r²SCAN run on cubic GaN [F-43m], tensile axis ∥ [110], all other σij = 0 finished: interatomic distance of the most elongated Ga-N neighbor pair at 12.5% strain in tension = 2.042 Å, interatomic distance of the most elongated Ga-N neighbor pair at 15% strain in tension = 2.065 Å, interatomic distance of the most elongated Ga-N neighbor pair at 17.5% strain in tension = 2.088 Å, interatomic distance of the most elongated Ga-N neighbor pair at 20% strain in tension = 2.111 Å, interatomic distance of the most elongated Ga-N neighbor pair at 22.5% strain in tension = 2.134 Å, interatomic distance of the most elongated Ga-N neighbor pair at 25% strain in tension = 2.158 Å